Computed values

LDA run on Y2GeMoO8 (space group I-4, tetragonal), point defect Ga_Ge, sublattice concentration 1/4 finished: calculated max. energy gap near EF = 2.203 eV, calculated E_LUMO − E_HOMO = 0.000 eV
GGA-PBEsol run on Mg2Zn4InGa3O12 (space group Pm) finished: calculated bandgap energy = 0.86 eV
HSE run on CuGaSiSe4 (space group I-4, tetragonal), point defect Zn_Ga, sublattice concentration 1/5 finished: calculated max. energy gap near EF = 2.619 eV, calculated E_LUMO − E_HOMO = 0.000 eV
TM run on PbBPO5 (space group P3221, trigonal) (remark: doubtful: it includes the strain energy of another functional's geometry) finished: heat of formation = -2.17 eV/atom
AM05 run on ordered TlBr0.8I0.2 (space group C2/m, monoclinic), (100) slab, thickness t = 20.3 Å finished: surface energy per unit area = 0.16 J/m²
r²SCAN run on KGdPdO3 (space group C2/m, monoclinic), point defect Pd_i⁰, supercell of 36 atoms finished: calculated max. energy gap near EF = 0.461 eV, calculated E_LUMO − E_HOMO = 0.461 eV
r²SCAN run on TaPt6Al (space group P4/mmm, tetragonal), point defect Vac_Al⁰, 32-atom supercell, elemental reference states finished: defect formation energy = 2.60 eV
r²SCAN run on Cu2HgSiS3Se (space group Cm, monoclinic), (010) slab, thickness t = 15.5 Å finished: calculated bandgap energy = 0.91 eV
GGA-PBEsol run on V5S8 (space group C2/m, monoclinic), point defect Cr_V (site 3 of 3), sublattice concentration 1/10 finished: D(E) averaged from about 0.4 eV below to about 0.4 eV above EF = 0.648 states/eV per atom, spin polarization around the Fermi energy = 16.05 %, total spin magnetic moment of the cell = 4.239 Bohr magnetons, maximum site-projected spin moment = 1.674 Bohr magnetons
LDA run on WMo3S4Te4 (space group Cm, monoclinic), point defect W_Te⁰ (site 1 of 4), 24-atom supercell, elemental reference states (remark: doubtful: it includes the strain energy of another functional's geometry) finished: defect formation energy = 4.74 eV
r2SCAN+rVV10 run on ScMnRh6 (space group Pmmm), neutral Sc-on-Mn antisite, 32-atom cell, from the pure elements (remark: doubtful: it includes the strain energy of another functional's geometry) finished: defect formation energy = -1.84 eV
OFR2 run on D022 TaAl3, point defect Hg_Al (site 1 of 2), sublattice concentration 1/27 (remark: doubtful: it includes the strain energy of another functional's geometry) finished: ΔE_sub = 1.43 eV